HISS run on interstitial O in amorphous InGaZnO4 (cooled at 270 K/ps), at a site where it rests at charge 0 as a peroxide ion, with O bonded to Zn at 1.94 Å, Zn at 1.98 Å, and O bonded to Zn at 1.93 Å, In at 2.15 Å (remark: a learned potential made the glass; not checked against measurements, and a related check on crystals missed; one site in one model; includes a lasting rearrangement of the glass) finished: charge-state transition level (0/2-) under the CBM = 1.19 eV